compound & space group & functional & net magnetization [μB per atom] \\
\hline
ScMn₂Fe₄Ga₆ & Immm & DFT-r2SCAN & 1.00 \\
NaVF₆ & Fm-3m & r²SCAN+U & 0.00 \\
RbOsO3 & Pn-3 & DFT-r2SCAN & 0.00 \\
LiNiRuO₄ & Imma & r²SCAN+U & 0.14 \\
Na₂PtPb & P6₃/mmc & r²SCAN+rVV10 & 0.00 \\
K₂Cu₂TiS₄ & P4₂/mcm & HSEsol & 0.00 \\
Ba3PbBr8 & Pm-3m & r²SCAN+rVV10 & 0.00 \\
Cs₂LiVO₄ & Cmc2₁ & DFT-r2SCAN & 0.00 \\
SrTa2NbO6 & Immm & DFT-r2SCAN & 0.00 \\
NaMgH₂ & P4/mmm & DFT-r2SCAN & 0.00 \\
UON & F-43m & DFT-PBEsol & 0.33 \\
Rb₂HgNiF₆ & Fm-3m & DFT-r2SCAN & 0.00 \\